Simulation summary

[r2SCAN] PtAl2 [Fm-3m], Br trapped at a vacancy of Pt, Br next to 8 Al: shortest Br-Al interatomic distance = 2.91 Å, Br offset from the closest perfect-lattice Pt position (a vacancy) = 0.00 Å